Task: estimate the RPBE on r2SCAN geometries result for gallium impurity atoms dissolved in iridium(IV) oxide (P4₂/mnm) (Δμi ≤ 0 and vacancy E_f ≥ 0 as the only bounds on the rich limits, no limits from other compounds) (remark: not checked against measurements).
Answer: activation energy for interstitial diffusion at equilibrium under Ir-rich conditions, referenced to the most stable site 5.14 eV and activation energy for interstitial diffusion at equilibrium under O-rich conditions, referenced to the most stable site 6.96 eV

Q: What does rev-vdW-DF2//r2SCAN+rVV10 give for a neutral S atom on N's site in pristine (11-20) facet of AlN (A_cell = 1.07 nm²) (remark: r2SCAN+rVV10 missed its lab check; the reference has a trapped carrier, so it depends on that one's depth)?
A: The segregation energy from the fifth atomic layer to the surface layer, negative if favorable is -2.97 eV, the segregation energy from the fifth atomic layer to the second atomic layer (negative if favourable) is -1.28 eV, the energy change on moving the atom from the fifth to the third atomic layer, negative if favourable is -0.67 eV and the segregation energy from the fifth atomic layer to the fourth atomic layer (negative if favourable) is -0.26 eV.

Q: What does DFT-HSE06 give for Si-site Hf next to Si-site C in α-quartz silicon(IV) oxide (P3₂21) (lowest-energy configuration for each charge state) (remark: the supercell may bias an open shell's anisotropy; not checked against measurements)?
A: The ∂E^f/∂ε_biax, (001) plane, tensile ε > 0, q = +1, EF = VBM is -86 meV/%, the dE_f/dε for uniaxial stress ∥ [100] (ε > 0 in tension, q = +1, EF = E_VBM, min. over orientations) is -46 meV/% and the upper limit over orientations of the formation energy vs. tensile strain slope, uniaxial stress along [100], charge +1, Fermi energy at the valence band edge is -31 meV/%.

Q: What does DFT-r2SCAN give for the O self-interstitial next to In-site Hf in bixbyite diindium trioxide (C1-symmetric defect with net charge -1)?
A: The O-Hf bond distance at the defect in the 80-site cell with one k-point is 2.008 Å and the net integrated spin magnetization is 0 Bohr magnetons.